First-principles data

hexagonal lanthanum(III) oxide (P-3m1), vacancy–Sr complex (V_O–Sr_La), charge 0, spin 1/2, on the O site with 6 La at a mean 2.73 Å, about Cs symmetry, nucleus: La with 6 O at 2.30 to 2.71 Å, 4.12 Å from the atom with the most spin, mean of 2 alike
functional: HSE
remark: the isotropic part lacks core polarization
¹³⁹La A-tensor principal component (smallest in magnitude): 102 MHz
intermediate-magnitude principal value of the ¹³⁹La hyperfine tensor: 103 MHz
lanthanum-139 principal hyperfine constant A_zz (largest in magnitude): 165 MHz

m-hafnium dioxide, W–La complex (W_Hf–La_Hf), charge -2, spin 3/2, about C1 symmetry, nucleus: La with 7 O at 2.24 to 2.48 Å, part of the defect, 3.83 Å from the atom with the most spin
functional: HSE
remark: hardly checked against measurements for such a metal; the isotropic part lacks core polarization
¹³⁹La A-tensor principal component (smallest in magnitude): 2.67 MHz
intermediate-magnitude principal value of the ¹³⁹La hyperfine tensor: 3.56 MHz
lanthanum-139 principal hyperfine constant A_zz (largest in magnitude): 4.15 MHz